| Compound | Symmetry | Theory | Result |
|---|---|---|---|
| tetragonal Ag3Zn2Al | P4/mmm, no. 123 | r2SCAN | interband ε2 (0.5 eV) 39; interband ε2 (0.75 eV) 15; interband ε2 (1 eV) 9.0; interband ε2 (1.25 eV) 5.2; interband ε2 (1.5 eV) 8.9; interband ε2 (2 eV) 20 |
| rhombohedral RbCu4P2 | R-3m, no. 166 | r2SCAN | interband ε2 (0.5 eV) 8.2; interband ε2 (0.75 eV) 5.9; interband ε2 (1 eV) 2.6; interband ε2 (1.25 eV) 1.1; interband ε2 (1.5 eV) 0.97; interband ε2 (2 eV) 6.7 |
| orthorhombic ScRhAl | Pnma, no. 62 | r2SCAN | interband ε2 (0.5 eV) 68; interband ε2 (0.75 eV) 49; interband ε2 (1 eV) 41; interband ε2 (1.25 eV) 32; interband ε2 (1.5 eV) 23; interband ε2 (2 eV) 18 |
| orthorhombic BaAgZn3 | Fmm2, no. 42 | r2SCAN | interband ε2 (0.5 eV) 88; interband ε2 (0.75 eV) 63; interband ε2 (1 eV) 44; interband ε2 (1.25 eV) 33; interband ε2 (1.5 eV) 28; interband ε2 (2 eV) 17 |
| CaAu3Zn2 | Cmcm | r2SCAN | interband ε2 (3 eV) 7.0; interband ε2 (5 eV) 5.5 |
| Pd4Au3Sn | I4/mmm | r2SCAN | interband ε2 (3 eV) 9.6; interband ε2 (5 eV) 5.7 |
| Ti2CoCu | P4/mmm | r2SCAN | interband ε2 (3 eV) 18; interband ε2 (5 eV) 8.8 |
| hexagonal Y4SiN3 | P6_3/mmc, no. 194 | r2SCAN | interband ε2 (3 eV) 6.2; interband ε2 (5 eV) 4.6 |
| Y5RhAu2 | Pbam | r2SCAN | interband ε2 (3 eV) 8.5; interband ε2 (5 eV) 7.1 |
| orthorhombic V2RuIr5 | Pbam, no. 55 | r2SCAN | interband ε2 (0.5 eV) 67; interband ε2 (0.75 eV) 48; interband ε2 (1 eV) 73; interband ε2 (1.25 eV) 70; interband ε2 (1.5 eV) 64; interband ε2 (2 eV) 43 |
| tetragonal Ti2WRh9 | P4/mmm, no. 123 | r2SCAN | interband ε2 (0.5 eV) 29; interband ε2 (0.75 eV) 32; interband ε2 (1 eV) 53; interband ε2 (1.25 eV) 42; interband ε2 (1.5 eV) 48; interband ε2 (2 eV) 46 |
| Sc2V4Si3C3 | C2/c | r2SCAN | interband ε2 (0.5 eV) 93; interband ε2 (0.75 eV) 57; interband ε2 (1 eV) 38; interband ε2 (1.25 eV) 27; interband ε2 (1.5 eV) 23; interband ε2 (2 eV) 17 |
| tetragonal SrMg6Cu2 | P4/mmm, no. 123 | r2SCAN | interband ε2 (3 eV) 3.9; interband ε2 (5 eV) 1.3 |
| tetragonal Pd7SnSb2 | I4/mmm, no. 139 | r2SCAN | interband ε2 (0.5 eV) 107; interband ε2 (0.75 eV) 74; interband ε2 (1 eV) 52; interband ε2 (1.25 eV) 32; interband ε2 (1.5 eV) 23; interband ε2 (2 eV) 16 |
| orthorhombic Y2Al3Sn | Pmm2, no. 25 | r2SCAN | interband ε2 (0.5 eV) 21; interband ε2 (0.75 eV) 11; interband ε2 (1 eV) 12; interband ε2 (1.25 eV) 18; interband ε2 (1.5 eV) 25; interband ε2 (2 eV) 25 |
| monoclinic Y4GeSb2Se | P2/m, no. 10 | r2SCAN+rVV10 | interband ε2 (0.5 eV) 23; interband ε2 (0.75 eV) 13; interband ε2 (1 eV) 13; interband ε2 (1.25 eV) 13; interband ε2 (1.5 eV) 11; interband ε2 (2 eV) 11 |
| orthorhombic BaCu2Zn5 | Immm, no. 71 | r2SCAN | interband ε2 (3 eV) 5.8; interband ε2 (5 eV) 3.8 |
| rhombohedral Ni2IrPt | R-3m, no. 166 | r2SCAN | interband ε2 (0.5 eV) 141; interband ε2 (0.75 eV) 104; interband ε2 (1 eV) 68; interband ε2 (1.25 eV) 42; interband ε2 (1.5 eV) 34; interband ε2 (2 eV) 23 |
| hexagonal Sc3IrCu2Al3 | P-62m, no. 189 | r2SCAN | interband ε2 (0.5 eV) 91; interband ε2 (0.75 eV) 48; interband ε2 (1 eV) 33; interband ε2 (1.25 eV) 15; interband ε2 (1.5 eV) 13; interband ε2 (2 eV) 17 |
| tetragonal BaRuZnP | P4/nmm, no. 129 | r2SCAN | interband ε2 (3 eV) 11; interband ε2 (5 eV) 5.2 |
| cubic Sc3SiN | Pm-3m, no. 221 | r2SCAN | interband ε2 (3 eV) 9.7; interband ε2 (5 eV) 8.7 |
| orthorhombic ScCu6Ga6 | Immm, no. 71 | r2SCAN | interband ε2 (0.5 eV) 68; interband ε2 (0.75 eV) 46; interband ε2 (1 eV) 40; interband ε2 (1.25 eV) 32; interband ε2 (1.5 eV) 28; interband ε2 (2 eV) 24 |
| tetragonal Zr4IrCu | I422, no. 97 | r2SCAN | interband ε2 (3 eV) 15; interband ε2 (5 eV) 9.6 |
| monoclinic La8Au2Si | C2/m, no. 12 | r2SCAN | interband ε2 (0.5 eV) 79; interband ε2 (0.75 eV) 63; interband ε2 (1 eV) 48; interband ε2 (1.25 eV) 41; interband ε2 (1.5 eV) 34; interband ε2 (2 eV) 22 |
| cubic Ta3Al3B | Fd-3m, no. 227 | r2SCAN | interband ε2 (0.5 eV) 65; interband ε2 (0.75 eV) 53; interband ε2 (1 eV) 44; interband ε2 (1.25 eV) 36; interband ε2 (1.5 eV) 28; interband ε2 (2 eV) 24 |
| tetragonal AuZn2 | I4/mmm, no. 139 | r2SCAN | interband ε2 (3 eV) 13; interband ε2 (5 eV) 4.1 |
| tetragonal ZrRhIrGa | I-4m2, no. 119 | r2SCAN | interband ε2 (3 eV) 19; interband ε2 (5 eV) 15 |
| Hf2MnPt | P4/mmm | r2SCAN | interband ε2 (3 eV) 19; interband ε2 (5 eV) 9.8 |
| rhombohedral CuCo3Pd2Se8 | R3m, no. 160 | r2SCAN | interband ε2 (3 eV) 12; interband ε2 (5 eV) 4.3 |
| cubic Rh2ZnSi | Fm-3m, no. 225 | r2SCAN | interband ε2 (3 eV) 10; interband ε2 (5 eV) 6.1 |
| tetragonal Ca6MgAg | I4/mmm, no. 139 | r2SCAN | interband ε2 (3 eV) 2.8; interband ε2 (5 eV) 2.8 |
| tetragonal MnPt5Cu2 | I4/mmm, no. 139 | r2SCAN | interband ε2 (0.5 eV) 106; interband ε2 (0.75 eV) 72; interband ε2 (1 eV) 58; interband ε2 (1.25 eV) 47; interband ε2 (1.5 eV) 35; interband ε2 (2 eV) 23 |